ScNiC (P42/mmc, tetragonal); r2SCAN; first-neighbor distance r(Ni–C): 1.77 angstrom; first-neighbor distance r(Sc–C): 2.36 angstrom
La6ScAg5 (Cmmm, orthorhombic); r2SCAN; bulk resistivity times mean free path along the axis where the product is largest: 28.7 ×10⁻¹⁶ Ω m²
La2RuRh3Sb4 (P-4m2, tetragonal); r2SCAN; ωp: 3.31 eV; rms band velocity at the Fermi level: 3.81 ×10⁵ m/s; figure of merit ρ0λ: 18.8 ×10⁻¹⁶ Ω m²; lowest plasma frequency ωp: 2.07 eV; largest principal value of ωp: 3.78 eV; electrical resistivity times electron mean free path (ρ·λ) for transport along the best axis: 14.8 ×10⁻¹⁶ Ω m²
La3Ni2Pd2Ge4 (Immm, orthorhombic); r2SCAN; bulk resistivity times mean free path along the axis where the product is largest: 34.0 ×10⁻¹⁶ Ω m²
Y5Al3C4 (P4/mbm); r2SCAN; ωp: 2.23 eV; rms band velocity at the Fermi level: 3.03 ×10⁵ m/s; figure of merit ρ0λ: 32.5 ×10⁻¹⁶ Ω m²; lowest plasma frequency ωp: 1.93 eV; largest principal value of ωp: 2.73 eV; electrical resistivity times electron mean free path (ρ·λ) for transport along the best axis: 23.5 ×10⁻¹⁶ Ω m²
ScCl (scandium monochloride) (R-3m, rhombohedral); r2SCAN+rVV10; absorption cross section per unit volume of a small sphere in water from 400 to 700 nm: 22 μm²/μm³; absorption cross section per unit volume of a small sphere in water from 700 to 1350 nm: 5.9 μm²/μm³
MnAl2Te4 (P-42m, tetragonal); r2SCAN+rVV10; avg. Bader charge (Mn): 0.95 e; avg. Bader charge (Al): 1.98 e; avg. Bader charge (Te): -1.23 e
PbAc2I2 (R-3m, rhombohedral); r2SCAN+rVV10 shifted to the HSE06 gap; theoretical absorption threshold measured from the band-gap energy: 0.15 eV; energy at which direct absorption first reaches 10 per micrometre: 0.91 eV; linear absorption coefficient (direct transitions, 589 nm): 21 per μm; ideal solar cell efficiency for a 0.5 μm thick absorber with direct absorption only: 21.3 %
Rb12NpO7 (R-3, rhombohedral); r2SCAN+rVV10; magnitude of the Np spin magnetic moment with spin-orbit coupling: 0.96 μB
ZrNb4Mn5 (P4/mmm, tetragonal); r2SCAN; absorptive part of the interband relative permittivity at 0.5 eV: 54; absorptive part of the interband relative permittivity at 0.75 eV: 42; absorptive part of the interband relative permittivity at 1 eV: 36; absorptive part of the interband relative permittivity at 1.25 eV: 36; absorptive part of the interband relative permittivity at 1.5 eV: 36; absorptive part of the interband relative permittivity at 2 eV: 30
VFe14Ge (Cmmm); r2SCAN; density of electronic states at εF: 0.56 per eV per atom
WCoRuIr (Pmmm, orthorhombic); r2SCAN; bulk resistivity times mean free path along the axis where the product is largest: 20.2 ×10⁻¹⁶ Ω m²
Pt2Ag3Au2 (C2/m, monoclinic); r2SCAN; density of electronic states at εF: 0.28 per eV per atom
Zn3MnFe8O16 (P-4m2, tetragonal); r2SCAN+U; electron DOS effective mass: 2.5 m0; effective density of states in the conduction band at 300 K: 9.9e+19 cm^-3; energy separation to the next conduction band of the same spin: 0.04 eV; effective mass of holes: 3.1 m0; hole DOS effective mass: 9.0 m0; valence band effective density of states Nv at 300 K: 6.8e+20 cm^-3
TlCdO(AsO4) (C2/c, monoclinic); r2SCAN; Tl 6s electron count per atom (filled states): 0.8; occupied Tl 6s band center relative to the valence band maximum: -5.22 eV; Tl 6p electron count per atom (filled states): 0.7; occupied Tl 6p band center relative to the valence band maximum: -3.46 eV; Cd 4d electron count per atom (filled states): 9.9; occupied Cd 4d band center relative to the valence band maximum: -6.62 eV
Ba3Pt2Ag3 (Cmcm, orthorhombic); r2SCAN; reflectance at 450 nm: 39 %; reflectance at 550 nm: 38 %; reflectance at 633 nm: 40 %; reflectance at 650 nm: 40 %
Y3BC3 (P4/mmm, tetragonal); r2SCAN; bandwidth of hyperbolic dispersion: 0.00 eV; interband ε2 averaged over 800–2500 nm: 8.1
Y3TiBi5 (P63/mcm, hexagonal); r2SCAN+rVV10; orbital-resolved DOS at EF for Y 4d (eV⁻¹ per Y atom): 0.29; orbital-resolved DOS at EF for Ti 3d (eV⁻¹ per Ti atom): 0.59; orbital-resolved DOS at EF for Bi 6s (eV⁻¹ per Bi atom): 0.010; orbital-resolved DOS at EF for Bi 6p (eV⁻¹ per Bi atom): 0.30
Li2CoAgH6 (P-3m1, trigonal); r2SCAN shifted to the HSE06 gap; static refractive index n(0): 2.04; high-frequency dielectric constant: 4.16; 589 nm refractive index: 2.12; long-wavelength Δn: 0.232; double refraction for 589 nm light: 0.274; energy at which direct absorption first reaches 1 per micrometre: 3.31 eV
TlPuSn2Br8 (P2/m); HSE06; theoretical minimum direct band gap: 2.59 eV
Rb3Hg2F9 (P-3m1); r2SCAN; effective hole mass parallel to the ab plane: 1.9 m0; hole effective mass along [001]: 9.6 m0
NiWO(PO4)2 (Pnma, orthorhombic); HSE06; theoretical minimum direct band gap: 3.25 eV; theoretical energy gap including spin-orbit interaction: 3.03 eV
CuMo3O10·H2O (Pnma, orthorhombic); r2SCAN; electron DOS effective mass: 7.0 m0; effective density of states in the conduction band at 300 K: 4.7e+20 cm^-3; energy separation to the next conduction band of the same spin: 0.00 eV; effective mass of holes: 2.6 m0; hole DOS effective mass: 5.2 m0; valence band effective density of states Nv at 300 K: 3e+20 cm^-3
V6CoRu (Pm-3, cubic); r2SCAN; shear elastic modulus: 106 GPa; tensile modulus: 277 GPa; transverse contraction ratio: 0.30; density ρ: 7.52 g/cm3; hydrostatic bulk modulus: 233 GPa; universal anisotropy: 0.33